{"formula": "trigonal LiNbO₃", "case": "manganese on the lithium site (Mn_Li)", "xc": "DD-RSH-CAM", "remark": "less sure for a partly filled d or f shell; this method missed its lab check", "charge-state transition level (+3/+2) referenced to the VBM [eV]": 2.16, "charge-state transition level (+3/+2) under the CBM [eV]": 4.03, "charge-state transition level (+2/+1) referenced to the VBM [eV]": 2.83, "charge-state transition level (+2/+1) under the CBM [eV]": 3.36}
{"formula": "a shorted capacitor of polar (Pca21) HfO2 (001) between RuAl(110) electrodes", "case": "8 cation planes thick, CsCl-type RuAl strained to fit the film, abrupt single-domain model, polarization counted from cubic fluorite", "xc": "RPBE on r2SCAN+rVV10 geometries", "remark": "the same calculation in r2SCAN+rVV10 missed its lab check; includes any change in the interface's bonding", "ferroelectric modulation of the electron barrier height (polarisation away from minus towards the electrode) [eV]": -0.64}
{"formula": "splitting of Si₂H₆* into 2 SiH₃* on the iridium (111) facet bearing an acetylacetonate (acac) adlayer of 3.1 ligands per nm²", "case": "1.61 nm² cell, acac: acetylacetonate", "xc": "harmonic transition-state theory on RPBE//rev-vdW-DF2", "remark": "it may split as it lands; the layer has a lower arrangement that the search missed; the layer rearranges into a higher form than its reference, and a lower one may exist; the search may have missed a lower arrangement of the layer; the path may rise further; only an estimate, as no saddle converged; the reactant is unbound in this method, so this means little", "log10(k_f/s⁻¹) at 200 °C": -5.4, "log10(k_f/s⁻¹) at 300 °C": -2.6, "log10(k_f/s⁻¹) at 400 °C": -0.6}
{"formula": "reaction Ti(CH3)Cl3* → TiCl3* + CH3* on Al-terminated γ-TiAl(110) precovered with 6.6 C2H5 per nm²", "case": "supercell area of 1.37 nm²", "xc": "harmonic transition-state theory on RPBE//rev-vdW-DF2", "remark": "the barrier may be far too high, as the path may not begin at the reactant's lowest pose; the surface itself rearranges; the layer rearranges into a higher form than its reference, and a lower one may exist; may include a further rebuilding of the surface; may be too fast, as any rise to the separated fragments isn't counted", "log10 of the unblocked reaction probability per gas-surface encounter at 300 °C (no blocking by the layer)": -53.6}
{"formula": "zircon-type HfSiO₄", "case": "silicon–silicon defect pair (Si_Hf–Si_Hf), charge +3, C1 symmetry, local vibrational mode: the 2nd highest of 4 found about its light atoms, in a phonon gap", "xc": "r2SCAN meta-GGA", "remark": "its lab check passed, but had no case like this; further local modes may be missing", "vibrational isotope shift Δν in the harmonic approximation with both Si atoms of the complex changed from ²⁸Si to ³⁰Si [cm⁻¹]": -5.0}
{"formula": "OH-terminated α-cristobalite SiO₂(101) with 4.9 OH nm⁻² as single silanols", "case": "reaction O-H* + SnBr4 → O-SnBr3* + HBr (first ligand exchange), cell area 1.63 nm²", "xc": "r2SCAN+rVV10", "ZPE(TS) − ZPE(adsorbed reactants) [eV]": -0.07, "ZPE correction to the TS energy (relative to separated reactants) [eV]": -0.05, "ZPE correction to the pre-reaction adsorption energy [eV]": 0.03, "change in zero-point energy from isolated reactants to isolated products [eV]": -0.13}
{"formula": "(CH₃)₂NNH₂* on NH-precovered Mo(110), 10.7 NH nm⁻²", "case": "supercell area of 1.12 nm²", "xc": "rev-vdW-DF2", "max. C-N bond length (adsorbate) [Å]": 1.46, "d(N–N) in the adsorbate [Å]": 1.43}
{"formula": "gaseous V(SiH3)3", "case": "name: tris(silyl)vanadium", "xc": "r2SCAN-D4//ωB97X-D3(BJ)", "remark": "not checked against measurements", "adiabatic electron affinity EA_ad (anion undergoes rearrangement) [eV]": 2.43, "vertical photodetachment energy of the anion in its rearranged form [eV]": 3.00}
{"formula": "H-covered Ru(0001) (θ = 1 ML, fcc sites)", "case": "N atom (in a molecule with no bond to the surface; bonded to H, C and N) of intact adsorbed benzotriazole, coverage = 0.99/nm2", "xc": "r2SCAN ΔSCF on r2SCAN+rVV10 geometries", "remark": "not checked against measurements; a charge-transfer final state, so the main line may lie higher", "core-level N 1s binding-energy shift (relative to N bonded to H, C and N in gaseous benzotriazole, after adding the adsorbate-free surface's work function) [eV]": -1.24, "final-state (screening) part of the N 1s shift (relative to N bonded to H, C and N in gaseous benzotriazole, after adding the adsorbate-free surface's work function) [eV]": -1.64}
{"formula": "monoclinic HfO2", "sg": "P21/c", "case": "Mg on Hf's site next to Sn on Hf's site, charge -1, spin 1/2, about C1 symmetry, nucleus: O with 3 Hf at 2.03 to 2.16 Å, 2.81 Å from the atom with the most spin", "xc": "HSE06 hybrid DFT", "remark": "this charge is never the stable one", "net p-electron spin within the atom's projector augmented-wave sphere [electrons]": 0.033}
{"formula": "F-43m GaAs containing 6.9×10²⁰ cm⁻³ of B_Ga defects (3.12% of Ga sites)", "case": "periodic charge-neutral doping, pristine r2SCAN lattice constants, SOC not included", "xc": "TASK on r2SCAN geometries", "remark": "not checked against measurements", "CB group velocity divided by that of the pristine host, corrected for supercell folding and taken at the level one electron per impurity atom would reach": 0.99, "conduction-band unfolding weight at the nominal Fermi energy for one electron per impurity [%]": 82, "proportion of conduction-band wavefunction weight on B sites at E_F assuming one electron per dopant [%]": 4.3, "projection of the pristine host conduction band onto the atom the dopant replaces, at the Fermi energy assuming one electron per dopant [%]": 1.9}
{"formula": "Si", "case": "indium–platinum defect pair (In_Si–Pt_Si), spin-polarized, total moment 0 μB at charge state +1 and 1 μB at charge state 0", "xc": "HISS", "remark": "such values missed their lab check", "emission FWHM at 0 K for electron capture in charge state +1 [eV]": 0.11, "emission linewidth at 0 K for hole capture by the 0 charge state [eV]": 0.10}
{"formula": "HBr on clean α-Al₂O₃(11̄02)", "case": "associative (non-dissociative) adsorption at 0.82 nm⁻²", "xc": "rev-vdW-DF2//r2SCAN+rVV10", "remark": "not checked against measurements; at best metastable, as a reacted form is lower in r2SCAN+rVV10", "adsorption energy (negative if bound) [eV]": -0.51}
{"formula": "4H-SiC", "sg": "P63mc", "case": "Sc on Si's site next to a vacancy of Si, on the hexagonal site of Si and the quasi-cubic site of Si, net spin 2 μB at charge -1 and 3 μB at charge -2, in a metastable form at charge -1", "xc": "r2SCAN meta-GGA", "remark": "the same atoms are lower as another defect; may be a broken-symmetry spin state; the spin is unsure; the pair isn't bound at some charges; this method missed its lab check", "charge-state transition level (-1/-2) referenced to the VBM [eV]": 1.28, "charge-state transition level (-1/-2) under the CBM [eV]": 1.32}
{"formula": "orthorhombic ZrSi₂", "sg": "Cmcm", "case": "rhenium hopping between interstitial positions, c < a < b setting", "xc": "r2SCAN meta-GGA", "remark": "not checked against measurements", "barrier to migration parallel to the (010) plane [eV]": 3.85, "upper bound on the barrier to 3D long-range migration, E_m [eV]": 6.30, "dissolution energy of Re at the rate-limiting saddle point (reference: bulk rhenium) [eV]": 4.31}
{"formula": "Mo3Si", "sg": "Pm-3n", "case": "interstitial Na", "xc": "PBEsol on r2SCAN geometries", "remark": "not checked against measurements", "solution energy of Na relative to bulk Na [eV]": 9.63}
{"formula": "RuAl(110) with 1.0 F per nm² on its terrace", "case": "etch step *Ru + *F → RuF(g) (the Ru is an adatom, and takes F from the terrace), 1.00 nm² cell", "xc": "transition-state theory on rev-vdW-DF2//r2SCAN+rVV10", "remark": "not checked against measurements; its electronic state is in doubt; r2SCAN+rVV10's magnetism here may be an artefact; the products lie above the transition state", "log10 of the rate coefficient for barrier crossing in s⁻¹ at 25 °C": 9.8, "log10 of the rate coefficient for barrier crossing in s⁻¹ at 250 °C": 11.0, "log10 of the rate coefficient for barrier crossing in s⁻¹ at 600 °C": 11.6}
{"formula": "amorphous gallium zinc oxide with an atomic Ga:Zn ratio of 1:2", "case": "Zn atom (bonded to 4 O; to 5 O without the defect; 2.42 Å from the defect) at an O vacancy (charge +2; the missing O was bonded to 1 Ga and 3 Zn; nearest metals Ga at 2.1 Å, Zn at 2.3 Å, Zn at 2.4 Å, Zn at 2.5 Å and Zn at 3.2 Å)", "xc": "r2SCAN meta-GGA", "remark": "not checked against measurements; a learned potential made the glass; without the cell's charged background, about 0.2 eV higher per unit of positive charge; with the core hole its sign may differ", "initial-state contribution to the Zn 1s binding energy shift from the average over Zn atoms in the defect-free film [eV]": 0.18, "ΔE_B(Zn 1s, initial state) with respect to the same site in the defect-free cell [eV]": 0.70}
{"formula": "dissociation of adsorbed AlH(CH₃)₂ into adsorbed AlH(CH₃) and CH₃ on Al-terminated Al₃Ti(110) with 15.0 preadsorbed F atoms per nm²", "case": "supercell area of 1.4 nm²", "xc": "rev-vdW-DF2", "remark": "this method missed its lab check on clean surfaces' barriers; the surface itself rearranges; the layer rearranges into a lower form than its reference; the layer has a lower arrangement that the search missed; the barrier may be too high, as the path starts above the reactants' lowest state; the saddle has no imaginary mode on a rigid slab; the layer rearranges into a higher form than its reference, and a lower one may exist; may include a further rebuilding of the surface; the saddle is mainly another motion than the bond's breaking", "activation energy of the reverse reaction from the separately adsorbed products [eV]": 2.88}
{"formula": "cubic InAs", "sg": "F4̄3m", "case": "stretched equally in all directions within (110), thickness unconstrained", "xc": "RPBE", "in-plane Cauchy stress (σ_1 + σ_2)/2 under 0.8% biaxial strain [GPa]": 0.71, "in-plane Cauchy stress (σ_1 + σ_2)/2 under 2% biaxial strain [GPa]": 1.72, "in-plane Cauchy stress (σ_1 + σ_2)/2 under 4% biaxial strain [GPa]": 3.23, "in-plane Cauchy stress (σ_1 + σ_2)/2 under 6% biaxial strain [GPa]": 4.49, "in-plane Cauchy stress (σ_1 + σ_2)/2 under 8% biaxial strain [GPa]": 5.49, "in-plane Cauchy stress (σ_1 + σ_2)/2 under 10% biaxial strain [GPa]": 6.24}
{"formula": "C-type Y₂O₃", "case": "hafnium–hydrogen defect pair (Hf_Y–Hᵢ), charge -1, C1 symmetry, local vibrational mode: the highest of 3", "xc": "r2SCAN meta-GGA", "Δω_harm (H→D at the defect) [cm⁻¹]": -333.3, "harmonic frequency ratio r = ω(H)/ω(D) for deuterium substitution of the defect's hydrogen": 1.397}
{"formula": "gaseous GeHMeCl2", "case": "name: dichloro(methyl)germane", "xc": "G0W0@ωB97X-D3(BJ)//ωB97X-D3(BJ)", "remark": "not checked against measurements", "binding energy of occupied level 8 counted down from the HOMO, degenerate levels counted once [eV]": 23.4, "binding energy of occupied level 9 counted down from the HOMO, degenerate levels counted once [eV]": 24.7, "binding energy of occupied level 10 counted down from the HOMO, degenerate levels counted once [eV]": 25.4}
{"formula": "underdense amorphous InGaZnO₄ of density 4.75 g/cm³", "case": "O atom (bonded to 2 Ga and 1 Zn; 3.61 Å from the defect) at an O vacancy with one H 4.3 Å away (charge +1; as H on metal; the missing O was bonded to 2 In and 1 Ga; the metals nearest to the vacant site are Ga at 1.9 Å, In at 2.4 Å, In at 2.9 Å, Zn at 3.3 Å and Zn at 4.0 Å)", "xc": "r2SCAN meta-GGA", "remark": "such values missed their lab check; a learned potential made the glass", "¹⁷O quadrupolar coupling constant C_Q [MHz]": 5.44, "asymmetry parameter η of the electric field gradient tensor": 0.64}
{"formula": "regular Zr-O bond near the interface of monoclinic ZrO₂(001) on amorphous SiO₂", "case": "0.3 Å into the monoclinic ZrO2 from interface 1, total charge 0, reaction: Zr-O + H2 → Zr-H + H-O", "xc": "RPBE", "remark": "one path at one site in one model; not checked against measurements", "initial-state energy on the reaction path, measured from the bare neutral site and isolated H₂ [eV]": 0.33, "transition-state energy, E_TS, with the bare neutral site and H₂ in the gas phase as the energy zero [eV]": 2.00, "E_FS − E(site⁰) − E(H₂, gas) [eV]": 1.43}